Simulation summary

* α-cristobalite SiO2(101) slab with 4.9 single Si–OH groups per square nanometer of surface, reaction O-H* + O-AlMe(OiPr)* → (O)2Al(OiPr)* + CH4 (later ligand exchange; following O-H* + AlMe2(OiPr) → O-AlMe(OiPr)* + CH4; the grafted Al is bonded to one O and one OH of the surface), cell area 1.63 nm²: HSE06-D3(BJ)//r2SCAN+rVV10 with a ωB97M-V cluster correction (remark: r2SCAN+rVV10 missed its lab check on barriers) activation barrier 0.92 eV, reverse barrier (from the adsorbed products) 1.64 eV